Computed values

With DD-PBE0 on HSE06 geometries, we obtain for Zn on Si's site next to interstitial O in diamond cubic Si (Fd-3m) (charge -1, spin 1/2, about Cs symmetry, nucleus: Si with 4 Si at 2.32 to 2.37 Å, 2.32 Å from the atom with the most spin, mean of 2 alike) a N↑ − N↓ in the atom's Voronoi cell of 0.032 electrons.